At the r2SCAN level, a (110)-oriented surface of CaMg4La5 (P4/mmm, #123) (5.6 Å slab) shows a mean density of states in a window of roughly ±0.2 eV centred on EF of 1.108 states/eV per atom.